r2SCAN+rVV10 gives the etch step (*Ge)2GeI2 → the surface without it + GeI2(g) (GeI2 leaving; once the site has reacted with 1 HI) on Ge(100)(2×1) with two H atoms per dimer (one on each Ge) (computational cell spanning 1.28 nm² in the surface plane) (remark: not checked against measurements) a reaction energy to the adsorbed products, before desorption of 1.61 eV.